[LAK on r2SCAN geometries] amorphous In-Ga-Zn-O (In:Ga:Zn = 2:1:1), O atom (bonded to 3 In and 1 Zn; 4.00 Å from the defect) at interstitial H (charge +1; as a hydroxyl; nearest metals In at 2.6 Å, In at 2.7 Å, In at 2.7 Å, Zn at 2.8 Å and Ga at 3.2 Å) (remark: such values missed their lab check; a learned potential made the glass): quadrupole coupling C_Q of ¹⁷O = -3.40 MHz
[DFT-r2SCAN] amorphous InGaZnO4 cooled from the melt at 3 K/ps, O atom (bonded to 2 In and 2 Ga at 1.85 to 2.52 Å), quenched structure 4, no defects (remark: such values missed their lab check; a learned potential made the glass; the sign means little, as η is near 1): quadrupole coupling C_Q of ¹⁷O = -2.10 MHz, field-gradient asymmetry η = 0.99
[DFT-r2SCAN] amorphous In-Ga-Zn-O (In:Ga:Zn = 1:1:2), O atom (bonded to 2 In and 2 Zn; 2.68 Å from the defect) at an O vacancy holding one H (charge +1; as H on metal; the missing O was bonded to 1 In and 3 Zn; nearest metals Zn at 1.8 Å, In at 2.1 Å, Zn at 2.3 Å, Zn at 2.5 Å and Zn at 3.6 Å) (remark: such values missed their lab check; a learned potential made the glass): quadrupole coupling C_Q of ¹⁷O = 2.30 MHz, field-gradient asymmetry η = 0.65
[DFT-r2SCAN] amorphous In-Zn oxide (In:Zn = 1:1), O atom (bonded to 2 In and 2 Zn; 3.56 Å from the defect) at an O vacancy (charge +2; the missing O was bonded to 1 In and 3 Zn; nearest metals Zn at 1.9 Å, In at 2.1 Å, Zn at 2.2 Å, Zn at 3.1 Å and Zn at 3.2 Å) (remark: such values missed their lab check; a learned potential made the glass): quadrupole coupling C_Q of ¹⁷O = 1.14 MHz, field-gradient asymmetry η = 0.61
[HSE06 on r2SCAN geometries] amorphous In-Ga-Zn-O (In:Ga:Zn = 2:2:1), O atom (bonded to 1 In and 2 Ga; 4.00 Å from the defect) at interstitial H (charge -1; as H on metal; nearest metals In at 2.0 Å, Ga at 2.1 Å, In at 2.2 Å, Ga at 2.6 Å and Ga at 3.0 Å) (remark: such values missed their lab check; a learned potential made the glass; usually not the lowest form at this charge): quadrupole coupling C_Q of ¹⁷O = -4.51 MHz
[DFT-r2SCAN] amorphous In-Ga-Zn-O (In:Ga:Zn = 1:3:2), O atom (bonded to 1 In, 1 Ga and 1 Zn at 1.83 to 2.07 Å), quenched structure 5, no defects (remark: such values missed their lab check; a learned potential made the glass): quadrupole coupling C_Q of ¹⁷O = 5.22 MHz, field-gradient asymmetry η = 0.21
[DFT-r2SCAN] amorphous In-Zn-O with In:Zn = 1:3, O atom (bonded to 4 Zn; 3.87 Å from the defect) at an O vacancy holding two H (charge +2; as one H on metal and a hydroxyl; the missing O was bonded to 2 In and 2 Zn; nearest metals Zn at 1.8 Å, Zn at 2.3 Å, In at 2.5 Å, In at 2.6 Å and Zn at 2.8 Å) (remark: such values missed their lab check; a learned potential made the glass): quadrupole coupling C_Q of ¹⁷O = -1.83 MHz, field-gradient asymmetry η = 0.44
[DFT-r2SCAN] amorphous In-Ga-Zn-O (In:Ga:Zn = 1:1:4), O atom (bonded to 1 In, 1 Ga and 2 Zn; to 2 In, 1 Ga and 1 Zn without the defect; 2.93 Å from the defect) at an O vacancy holding one H (charge -1; as H on metal; the missing O was bonded to 1 Ga and 3 Zn; nearest metals Ga at 1.7 Å, Zn at 2.0 Å, Zn at 2.5 Å, Zn at 2.6 Å and Zn at 3.3 Å) (remark: such values missed their lab check; a learned potential made the glass; it may ionize in a larger cell; metals trap two of the electrons, and in HSE06 such forms are almost never as stable as charge +1; includes a lasting rearrangement of the glass): quadrupole coupling C_Q of ¹⁷O = -2.17 MHz, field-gradient asymmetry η = 0.31
[LAK on r2SCAN geometries] amorphous In-Ga-Zn-O (In:Ga:Zn = 2:3:1), O atom (bonded to 1 In and 2 Ga; 2.80 Å from the defect) at an O vacancy holding two H (charge +2; as one H on metal and a hydroxyl; the missing O was bonded to 2 In, 1 Ga and 1 Zn; nearest metals Ga at 1.8 Å, In at 2.2 Å, Zn at 2.5 Å, In at 2.5 Å and In at 3.6 Å) (remark: such values missed their lab check; a learned potential made the glass): quadrupole coupling C_Q of ¹⁷O = 4.57 MHz
[LAK on r2SCAN geometries] amorphous In-Ga-Zn-O (In:Ga:Zn = 5:1:6), O atom (bonded to 3 In and 1 Ga; to 2 In and 1 Ga without the defect; 3.30 Å from the defect) at interstitial H (charge -1; as a hydroxyl; nearest metals In at 2.6 Å, In at 2.7 Å, In at 2.7 Å, Zn at 2.8 Å and Ga at 2.9 Å) (remark: such values missed their lab check; a learned potential made the glass; metals trap two of the electrons, and in HSE06 such forms are almost never as stable as charge +1; includes a lasting rearrangement of the glass): quadrupole coupling C_Q of ¹⁷O = 2.02 MHz
[r2SCAN with semicore states] glassy Ga2O3, O atom (bonded to 3 Ga at 1.83 to 2.22 Å), quenched structure 4, no defects (remark: such values missed their lab check; a learned potential made the glass): quadrupole coupling C_Q of ¹⁷O = 5.58 MHz
[HSE06 on r2SCAN geometries] amorphous In-Ga-Zn oxide (In:Ga:Zn = 4:2:3), O atom (bonded to 1 In, 2 Ga and 1 Zn; 3.07 Å from the defect) at an O vacancy holding one H (charge +1; as H on metal; the missing O was bonded to 2 In and 2 Ga; nearest metals Ga at 1.8 Å, Ga at 2.1 Å, In at 2.5 Å, In at 2.5 Å and Zn at 3.2 Å) (remark: such values missed their lab check; a learned potential made the glass): quadrupole coupling C_Q of ¹⁷O = -3.33 MHz
[HSE06 on r2SCAN geometries] amorphous In-Zn-O with In:Zn = 1:5, O atom (bonded to 1 In and 3 Zn; 3.06 Å from the defect) at interstitial H (charge -1; as a hydroxyl; nearest metals Zn at 2.4 Å, Zn at 2.4 Å, Zn at 2.6 Å, Zn at 2.8 Å and Zn at 2.9 Å) (remark: such values missed their lab check; a learned potential made the glass; it may ionize in a larger cell; metals trap two of the electrons, and in HSE06 such forms are almost never as stable as charge +1; includes a lasting rearrangement of the glass): quadrupole coupling C_Q of ¹⁷O = 1.60 MHz
[HSE06 on r2SCAN geometries] amorphous In-Ga-Zn-O (In:Ga:Zn = 2:1:2), O atom (bonded to 2 In and 1 Ga; to 2 In, 1 Ga and 1 Zn without the defect; 2.34 Å from the defect) at an O vacancy holding one H (charge -1; as H on metal; the missing O was bonded to 2 In, 1 Ga and 1 Zn; nearest metals Zn at 1.9 Å, In at 2.0 Å, In at 2.5 Å, Ga at 2.6 Å and Zn at 3.2 Å) (remark: such values missed their lab check; a learned potential made the glass; metals trap two of the electrons, and in HSE06 such forms are almost never as stable as charge +1): quadrupole coupling C_Q of ¹⁷O = 4.68 MHz
[DFT-r2SCAN] amorphous In-Ga-O with In:Ga = 3:1, O atom (bonded to 2 In and 2 Ga at 1.84 to 2.41 Å), quenched structure 4, no defects (remark: such values missed their lab check; a learned potential made the glass): quadrupole coupling C_Q of ¹⁷O = -3.35 MHz, field-gradient asymmetry η = 0.74
[LAK on r2SCAN geometries] amorphous In-Ga-Zn-O (In:Ga:Zn = 3:1:1), O atom (bonded to 1 In, 1 Ga and 1 Zn at 1.86 to 2.14 Å), quenched structure 1, no defects (remark: such values missed their lab check; a learned potential made the glass): quadrupole coupling C_Q of ¹⁷O = 3.11 MHz
[LAK on r2SCAN geometries] amorphous Ga-Zn-O with Ga:Zn = 1:5, O atom (bonded to 1 Ga and 2 Zn; 2.98 Å from the defect) at interstitial H (charge +1; as a hydroxyl; nearest metals Zn at 2.3 Å, Zn at 2.4 Å, Zn at 2.5 Å, Zn at 2.7 Å and Zn at 3.0 Å) (remark: such values missed their lab check; a learned potential made the glass): quadrupole coupling C_Q of ¹⁷O = 3.37 MHz
[LAK on r2SCAN geometries] amorphous In-Ga oxide (In:Ga = 1:1), O atom (bonded to 2 In and 1 Ga; 3.89 Å from the defect) at interstitial H (charge -1; as a hydroxyl; nearest metals In at 2.4 Å, Ga at 2.5 Å, In at 2.5 Å, In at 2.7 Å and Ga at 3.0 Å) (remark: such values missed their lab check; a learned potential made the glass; metals trap two of the electrons, and in HSE06 such forms are almost never as stable as charge +1; includes a lasting rearrangement of the glass): quadrupole coupling C_Q of ¹⁷O = 3.98 MHz
[DFT-r2SCAN] amorphous In-Ga-Zn oxide (In:Ga:Zn = 1:2:1), O atom (bonded to 1 In and 2 Ga at 1.84 to 2.08 Å), defect-free, quenched sample 3 (remark: such values missed their lab check; a learned potential made the glass): quadrupole coupling C_Q of ¹⁷O = 6.64 MHz, field-gradient asymmetry η = 0.12
[HSE06 on r2SCAN geometries] amorphous In-Zn-O with In:Zn = 5:1, O atom (bonded to 3 In; 3.16 Å from the defect) at an O vacancy (charge 0; the missing O was bonded to 3 In; nearest metals In at 1.9 Å, In at 2.5 Å, In at 2.5 Å, In at 3.1 Å and In at 3.3 Å) (remark: such values missed their lab check; a learned potential made the glass; it may ionize in a larger cell): quadrupole coupling C_Q of ¹⁷O = 4.24 MHz